Simulation summary

1. intermetallic Sc2NiAl, (110) thin film, about 9 Å thick, with In for the outermost Al: LDA workfunction 3.6 eV